Calculated properties

According to PW91, ordered Ba₀.₅Sr₀.₅ZrO₃ (Amm2) (remark: doubtful: it includes the strain energy of another functional's geometry) has a total energy with respect to the Pmm2-ordered phase of -1.767 meV atom⁻¹.
According to r2SCAN+rVV10, Mo2S3Se (P21/m) (remark: doubtful: it includes the strain energy of another functional's geometry) has a total energy with respect to the Pmm2-ordered phase of -0.760 meV atom⁻¹.
According to r2SCAN, ordered InP₀.₂₅As₀.₇₅ (Fmm2) (remark: doubtful: it includes the strain energy of another functional's geometry) has a total energy with respect to the Pmm2-ordered phase of -0.572 meV atom⁻¹.